Computed values

| formula | case | theory | remark | minimum Li–Se interatomic distance in charge state -1 [Å] |
|---|---|---|---|---|
| alpha-GeSe | $\mathrm{Li_{i}}$ | DD-RSH-CAM | this charge state isn't settled | 2.41 |